a-InGaZnO₄ model prepared by cooling at 270 K/ps, O atom (neighbours Ga at 1.83 Å (which has 5 O), Ga at 1.89 Å (5 O), In at 2.13 Å (5 O)), defect-free, quenched sample 5, rearranged to a lower form, 1 eV broadening, energy scale calibrated to ZnO's measured peak by r²SCAN with half a core hole (remark: not checked against measurements; a learned potential made the glass) → peak cross-section of the O K-edge absorption (1st of 2 peaks) 1.16 Mb, peak cross-section of the O K-edge absorption (2nd of 2 peaks) 0.82 Mb